At the r2SCAN+rVV10 level, Ca2InS3 (space group P-3m1) shows a width of the clear window above the lowest plasmon of 1.77 eV, a chroma C* of 5, a lightness L* of 57, a redness a* of -2, a yellowness b* of -5 and a least plasma energy over polarisations of 0.83 eV. At the r²SCAN level, Ca2Th3P4 (space group R-3m) shows a width of the clear window above the lowest plasmon of 0.00 eV, a width of the hyperbolic range of photon energy of 0.00 eV, a chroma C* of 4, a lightness L* of 56, a redness a* of -4 and a yellowness b* of -2. According to r²SCAN, La2Sc3O7 (space group C2/m) has a width of the clear window above the lowest plasmon of 3.57 eV, a width of the hyperbolic range of photon energy of 0.33 eV, a chroma C* of 12, a lightness L* of 31, a redness a* of -2 and a yellowness b* of -12. According to r²SCAN, Na2Li10Sn3Sb (space group P4/mmm) has a width of the clear window above the lowest plasmon of 0.69 eV, a width of the hyperbolic range of photon energy of 0.00 eV, a chroma C* of 34, a lightness L* of 43, a redness a* of -2 and a yellowness b* of -34. At the r²SCAN level, BaTaO3 (space group Pm-3m) shows a width of the clear window above the lowest plasmon of 0.05 eV, a width of the hyperbolic range of photon energy of 0.00 eV, a chroma C* of 50, a lightness L* of 54, a redness a* of 5 and a yellowness b* of 49. At the r²SCAN level, SrPtSb (space group P-6m2) shows a width of the clear window above the lowest plasmon of 0.00 eV, a width of the hyperbolic range of photon energy of 0.00 eV, a chroma C* of 11, a lightness L* of 71, a redness a* of 11 and a yellowness b* of 2. At the r²SCAN level, K8TaMo7O24 (space group P4/mmm) shows a width of the clear window above the lowest plasmon of 1.23 eV, a width of the hyperbolic range of photon energy of 0.00 eV, a chroma C* of 71, a lightness L* of 39, a redness a* of 71 and a yellowness b* of 2. At the r²SCAN level, Ca6Ti3Ta5N14 (space group R-3m) shows a width of the clear window above the lowest plasmon of 0.00 eV, a width of the hyperbolic range of photon energy of 0.13 eV, a chroma C* of 8, a lightness L* of 53, a redness a* of -6 and a yellowness b* of -6. According to r2SCAN+rVV10, Sc2HfSe6 (space group P-31m) has a width of the clear window above the lowest plasmon of 0.00 eV, a width of the hyperbolic range of photon energy of 0.00 eV, a chroma C* of 18, a lightness L* of 53, a redness a* of -1 and a yellowness b* of -18. According to r2SCAN+rVV10, LiMg4Pd4GeSb3 (space group R3m) has a width of the clear window above the lowest plasmon of 0.00 eV, a width of the hyperbolic range of photon energy of 0.00 eV, a chroma C* of 50, a lightness L* of 49, a redness a* of 45 and a yellowness b* of -22. According to r²SCAN, Sc3CO2 (space group Immm) has a width of the clear window above the lowest plasmon of 0.37 eV, a width of the hyperbolic range of photon energy of 0.00 eV, a chroma C* of 19, a lightness L* of 46, a redness a* of -15 and a yellowness b* of -13. At the r²SCAN level, CsMo3S3 (space group P63/m) shows a width of the clear window above the lowest plasmon of 1.30 eV, a width of the hyperbolic range of photon energy of 0.48 eV, a chroma C* of 10, a lightness L* of 65, a redness a* of 0.00 and a yellowness b* of -10.